SCAN gives Ti$_5$RuFe$_4$ (space group P4/mmm) (+1.6% uniaxial strain along [110]) a theoretical band gap of 0.0 eV.
DSH predicts that HfSnO$_4$ (space group I-4m2) has a theoretical band gap of 6.2 eV.
As measured, Pt0.5Ni0.5 (alloy, disordered fcc, Fm-3m) at ambient pressure has a band gap of 0 eV (a metal, no gap). MS1 gives NiPt (space group Pmma) (at 6 GPa) a theoretical band gap of 0.0 eV.
GW (G₀W₀@PBE) predicts that LaYAl$_2$O$_6$ (space group Imm2) (at 12 GPa) has a theoretical band gap of 5.9 eV.
HSE12s gives SrIn (space group R-3m) (started as R-3m) a theoretical band gap of 0.0 eV.
vdW-DF2 predicts that SeF$_6$ (space group Im-3m) (at 6 GPa) has a theoretical band gap of 2.8 eV.
evGW0@PBEsol predicts that CuAgP$_2$O$_4$ (space group P1) has a theoretical band gap of 4.4 eV.
When unstrained As2Te3 (monoclinic, C2/m) is measured, the band gap is 1.0 eV (0 K). HSE06+D3(BJ) gives alpha-As2Te3 (space group C2/m) (+3% shear strain between [001] and [010]) a theoretical band gap of 0.7 eV.